{"formula": "orthorhombic Sr2Si(100) covered by cubic TmTl(110)", "xc": "r2SCAN+rVV10", "minimum interfacial distance [angstrom]": 3.07, "dipole potential step across the interface [eV]": 1.96}
{"formula": "R-3m PtCoO2(11-20) on P63/mmc SrAgP(10-10), fit 2", "xc": "r2SCAN+rVV10", "minimum interfacial distance [angstrom]": 2.17, "dipole potential step across the interface [eV]": 0.768}